| compound | symmetry | case | functional | result |
|---|---|---|---|---|
| VIn3O6 | R3 | spins alternating (10-11) planes | HSE06 | net magnetic moment μ 0.00 μB per atom |
| Ti₂NiGe₂ | C2/m | - | vdW-DF3-opt2 | density of states within about 0.2 eV of the Fermi energy 0.690 states/eV per atom |